| Formula | Symmetry | Functional | Remark | Heat of formation [eV/atom] |
|---|---|---|---|---|
| In3Ag4MgCa2 | #115 | DFT (LDA) | - | -0.27 |
| IrGe2 | #12 | WC | doubtful: it includes the strain energy of another functional's geometry | -0.29 |
| SrGaBi2 | P4/mmm | hybrid DFT (HSE06) | - | -0.42 |
| Co5Ta | #189 | DFT (PBEsol) | - | -0.09 |